DFT results

Calculations on eta-W6Ni6C with DFT (r2SCAN) yield a net magnetization of 0.0 μB/atom.
Calculations on NiSiP [P2_13] with DFT (r2SCAN) yield a net magnetization of 0.0 μB/atom.
Calculations on LiAcZrO4 [P4/nmm] with DFT (PBEsol) yield a net magnetization of 0.0 μB/atom.
Calculations on europium orthosilicate [P2_1] with DFT (PBE) yield a net magnetization of 2.0 μB/atom. When Eu2SiO4 (orthorhombic, Pnma) is measured, the saturation moment per atom is 1.86 μB (single crystal, 0 K).